Q: What does r2SCAN+rVV10 on rescaled rev-vdW-DF2 geometries give for Rh(110) with one top-layer Rh atom replaced by Ni (remark: the same calculation in rev-vdW-DF2 missed its lab check on pure metals)?
A: The substitution energy E_sub (Ni from FM bulk Ni, Rh to bulk Rh) is -0.02 eV and the impurity segregation energy, E(this site) − E(same site type 5.2 Å deep) is -0.22 eV.

Q: What does BEEF-vdW on rescaled rev-vdW-DF2 geometries give for Mo(100) with one Mo atom 3.0 Å below the surface replaced by Br (remark: the same calculation in rev-vdW-DF2 missed its lab check on pure metals)?
A: The ΔE for host + HBr(g) → host with Br replacing one Mo + ½ H₂(g) + Mo(s) is 3.56 eV and the impurity segregation energy, E(this site) − E(same site type 4.6 Å deep) is -0.71 eV.

Task: estimate the r2SCAN+rVV10 on rescaled rev-vdW-DF2 geometries result for W(100) with one W atom 3.1 Å below the surface replaced by Si (remark: the same calculation in rev-vdW-DF2 missed its lab check on pure metals).
Answer: substitutional energy of Si at the W site (μ_Si and μ_W from the pure solids) 0.41 eV and impurity segregation energy, E(this site) − E(same site type 4.6 Å deep) -0.50 eV

Q: What does r2SCAN+rVV10 on rescaled rev-vdW-DF2 geometries give for Ga substituting for one Si atom at a depth of 4.2 Å in Si-terminated RhSi(011) (MnP structure) (b < a < c setting) (remark: the same calculation in rev-vdW-DF2 missed its lab check on pure metals)?
A: The ΔE_sub (Ga from GaH₃(g) − 3/2 H₂(g), Si to Si(s)) is -0.85 eV.

Task: estimate the r2SCAN+rVV10 on rescaled rev-vdW-DF2 geometries result for Ge in place of one Ti atom 1.3 Å below the Al-terminated γ-TiAl(110) surface (indices of the four-atom cell) (remark: the same calculation in rev-vdW-DF2 missed its lab check on pure metals; the slab may have a lower magnetic state).
Answer: substitutional energy of Ge at the Ti site (μ_Ge and μ_Ti from the pure solids) -0.11 eV and impurity segregation energy, E(this site) − E(same site type 4.2 Å deep) -0.29 eV

Task: estimate the rev-vdW-DF2 result for In in place of one Si atom 0.4 Å below the Si-terminated NbSi2(10-12) surface (remark: this method missed its lab check on pure metals).
Answer: ΔE_sub (In from InH₃(g) − 3/2 H₂(g), Si to Si(s)) -1.88 eV and impurity segregation energy, E(this site) − E(same site type 4.1 Å deep) -1.63 eV

Task: estimate the RPBE on rescaled rev-vdW-DF2 geometries result for Al in place of one Pt atom 4.0 Å below the Si-terminated PtSi(011) surface (axes b < a < c) (remark: the same calculation in rev-vdW-DF2 missed its lab check on pure metals).
Answer: substitutional energy of Al at the Pt site (μ_Al and μ_Pt from the pure solids) 1.82 eV

Task: estimate the r2SCAN+rVV10 on rescaled rev-vdW-DF2 geometries result for Ti in place of one N atom 0.8 Å below the N-terminated ε-TaN(10-11) surface (structural relaxation displaces titanium from the site) (remark: the same calculation in rev-vdW-DF2 missed its lab check on pure metals).
Answer: substitution energy (Ti taken from solid Ti, N returned to gaseous NH3 minus 3/2 H2) 2.08 eV